## monoclinic Al₅CuSe₈ (space group C2)
DFT (r2SCAN) results
Frohlich mass (hole): 1.9 m_e
Frohlich mass (electron): 0.27 m_e

## AuInSe2 (space group P-421m)
DFT (r2SCAN) results
Frohlich mass (hole): 1.6 m_e
Frohlich mass (electron): 0.61 m_e

## 2H-molybdenum diselenide
DFT (r2SCAN) results
Frohlich mass (hole): 0.93 m_e
Frohlich mass (electron): 0.60 m_e

## cubic Zn₃MgSe₄ (space group P4̄3m)
DFT (r2SCAN) results
Frohlich mass (hole): 0.78 m_e
Frohlich mass (electron): 0.15 m_e

## SnS2 (space group Fd-3m)
DFT (r2SCAN) results
Frohlich mass (hole): 1.2 m_e
Frohlich mass (electron): 0.44 m_e

## chalcopyrite InAlAs2 (space group I-42d)
DFT (r2SCAN) results
Frohlich mass (hole): 0.49 m_e
Frohlich mass (electron): 0.087 m_e

## AgAuP3 (space group C2/m)
DFT (r2SCAN) results
remark: By 300 K the gap moves by over half of itself, which is too much for a theory of second order
Frohlich mass (hole): 0.40 m_e
Frohlich mass (electron): 0.35 m_e

## monoclinic SrAl₄O₇ (strontium dialuminate) (space group C2/c)
DFT (r2SCAN) results
Frohlich mass (hole): 4.4 m_e
Frohlich mass (electron): 0.44 m_e

## orthorhombic ZnMgO₂ (space group Pna2₁)
DFT (r2SCAN) results
Frohlich mass (hole): 2.9 m_e
Frohlich mass (electron): 0.32 m_e

## powellite (calcium molybdate)
DFT (r2SCAN) results
Frohlich mass (hole): 3.0 m_e
Frohlich mass (electron): 3.0 m_e

## cubic CdMg₃Te₄ (space group P4̄3m)
DFT (r2SCAN) results
Frohlich mass (hole): 0.92 m_e
Frohlich mass (electron): 0.19 m_e

## orthorhombic AlGaN₂ (space group Pmc2₁)
DFT (r2SCAN) results
Frohlich mass (hole): 2.1 m_e
Frohlich mass (electron): 0.26 m_e

## tetragonal GaAg₂BS₄ (space group I4̄)
DFT (r2SCAN) results
Frohlich mass (hole): 0.94 m_e
Frohlich mass (electron): 0.22 m_e

## triclinic Pr₂(C₂O₄)(HPO₃)₂·4H₂O (space group P1̄)
DFT (r2SCAN) results
remark: The zero-point shift is larger than 1.5 eV, far beyond any that we have tested, so it's doubtful; By 300 K the gap moves by over half of itself, which is too much for a theory of second order
Frohlich mass (hole): 25 m_e
Frohlich mass (electron): 16 m_e

## cubic Ca₂NF (calcium nitride fluoride) (space group Fd3̄m)
DFT (r2SCAN) results
Frohlich mass (hole): 6.8 m_e
Frohlich mass (electron): 0.49 m_e

## antifluorite sodium selenide (space group Fm3̄m)
DFT (r2SCAN) results
Frohlich mass (hole): 2.8 m_e
Frohlich mass (electron): 0.26 m_e

## cubic boron arsenide
DFT (r2SCAN) results
Frohlich mass (hole): 0.34 m_e
Frohlich mass (electron): 0.33 m_e

## tetragonal WSc₂O₆ (space group P4₂/mnm)
DFT (r2SCAN) results
Frohlich mass (hole): 2.1 m_e
Frohlich mass (electron): 2.4 m_e

## rhombohedral SmNaTe₂ (space group R3̄m)
DFT (r2SCAN) results
Frohlich mass (hole): 0.52 m_e
Frohlich mass (electron): 0.49 m_e

## beta-Ga2Se3 (space group Cc)
DFT (r2SCAN) results
Frohlich mass (hole): 0.72 m_e
Frohlich mass (electron): 0.18 m_e

## tetragonal SnTiO₄ (space group I4₁md)
DFT (r2SCAN) results
Frohlich mass (hole): 1.7 m_e
Frohlich mass (electron): 1.2 m_e

## CuAu-type GaInP₂
DFT (r2SCAN) results
Frohlich mass (hole): 0.37 m_e
Frohlich mass (electron): 0.11 m_e

## hexagonal CuLa₃SiSe₇ (space group P6₃)
DFT (r2SCAN) results
Frohlich mass (hole): 1.1 m_e
Frohlich mass (electron): 0.76 m_e

## rock-salt SrO (space group Fm-3m)
DFT (r2SCAN) results
Frohlich mass (hole): 1.6 m_e
Frohlich mass (electron): 0.55 m_e

## monoclinic InCuTeS (space group Cc)
DFT (r2SCAN) results
Frohlich mass (hole): 1.0 m_e
Frohlich mass (electron): 0.081 m_e

## triclinic Al₄Sr₃O₉ (space group P1̄)
DFT (r2SCAN) results
Frohlich mass (hole): 8.7 m_e
Frohlich mass (electron): 0.44 m_e

## MgCdTeSe (space group R3m)
DFT (r2SCAN) results
Frohlich mass (hole): 0.66 m_e
Frohlich mass (electron): 0.16 m_e

## orthorhombic Ca₃AsN
DFT (r2SCAN) results
Frohlich mass (hole): 0.47 m_e
Frohlich mass (electron): 0.42 m_e

## triclinic HfTiO₄ (hafnium titanate) (space group P1̄)
DFT (r2SCAN) results
Frohlich mass (hole): 2.1 m_e
Frohlich mass (electron): 6.3 m_e

## orthorhombic CaSnO₃ (calcium stannate) (space group Cmcm)
DFT (r2SCAN) results
Frohlich mass (hole): 5.4 m_e
Frohlich mass (electron): 0.36 m_e

## tetragonal AlInP₂ (space group I4̄2d)
DFT (r2SCAN) results
Frohlich mass (hole): 0.66 m_e
Frohlich mass (electron): 0.39 m_e

## cubic AlGa₇P₈ (space group F4̄3m)
DFT (r2SCAN) results
Frohlich mass (hole): 0.48 m_e
Frohlich mass (electron): 0.39 m_e